compound	case	theory	remark	ε(+1/0) relative to the valence band maximum of bixbyite In2O3 [eV]	ε(0/-1) relative to the valence band maximum of bixbyite In2O3 [eV]
C_O + H near the a-Al2O3/bixbyite-In2O3(001) interface	within non-crystalline Al2O3, 0.4 Å from interface no. 1	HISS	one site in one model; a metastable level in HSE06; the same calculation in HSE06 missed its lab check	2.78	2.82